Calculated properties

r²SCAN+rVV10 predicts that Na3SbSeS3 [No. 161] has a total magnetic moment per atom of 0.00 μ_B/atom.

DFT-r2SCAN gives rock-salt LuSe a total magnetic moment per atom of 0.00 μ_B/atom.

DFT-r2SCAN predicts that In2AlN3 [Cmc21] has a total magnetic moment per atom of 0.00 μ_B/atom.

r²SCAN+rVV10 gives Au3BS3 [No. 2] a total magnetic moment per atom of 0.00 μ_B/atom.

DFT-r2SCAN predicts that InRhS3 [I41/amd] has a total magnetic moment per atom of 0.00 μ_B/atom.

DFT-r2SCAN gives CuNbW2Te6 [Cmc21] a total magnetic moment per atom of 0.00 μ_B/atom.

HSE06+D3 gives PdS2 [No. 166] a total magnetic moment per atom of 0.00 μ_B/atom.

DFT-r2SCAN predicts that Mg3Rb2Cs2Br4Cl6 [No. 64] has a total magnetic moment per atom of 0.00 μ_B/atom.

DFT-HSE06 predicts that Zn2BaTlKSi2Te8 [No. 16] has a total magnetic moment per atom of 0.00 μ_B/atom.

DFT-r2SCAN predicts that Sc3SeS2 [No. 164] has a total magnetic moment per atom of 0.00 μ_B/atom.

r²SCAN+rVV10 gives Ga2Cd5Sb2S5 [No. 44] a total magnetic moment per atom of 0.00 μ_B/atom.

DFT-HSE06 gives Ge4Se3 [P-31m] a total magnetic moment per atom of 0.00 μ_B/atom.

r²SCAN+rVV10 gives AlGaRu2 [No. 225] a total magnetic moment per atom of 0.00 μ_B/atom.

DFT-r2SCAN predicts that NbIr2B2 [Cc] has a total magnetic moment per atom of 0.00 μ_B/atom.

DFT-HSE06 predicts that NaCa4AlAs4 [Cm] has a total magnetic moment per atom of 0.00 μ_B/atom.

r²SCAN+rVV10 gives AlGa2Mg6LiTe9 [No. 8] a total magnetic moment per atom of 0.00 μ_B/atom.

DFT-HSE06 predicts that Ti4La2PbO12 [No. 38] has a total magnetic moment per atom of 0.00 μ_B/atom.

DFT-r2SCAN gives RuSe [No. 194] a total magnetic moment per atom of 0.00 μ_B/atom.

DFT-r2SCAN gives Mo4TcSiB2 [Amm2] a total magnetic moment per atom of 0.00 μ_B/atom.

DFT-HSE06 predicts that SnO2 [Pnma] has a total magnetic moment per atom of 0.00 μ_B/atom.

DFT-PBEsol predicts that Sn5SiO3 [No. 4] has a total magnetic moment per atom of 0.00 μ_B/atom.

DFT-r2SCAN gives RhFeLa2O6 [No. 14] a total magnetic moment per atom of 0.00 μ_B/atom.

DFT-r2SCAN predicts that Pb2O3 [No. 167] has a total magnetic moment per atom of 0.00 μ_B/atom.

r²SCAN+U gives Ca2VWO6 [P21/c] a total magnetic moment per atom of 0.00 μ_B/atom.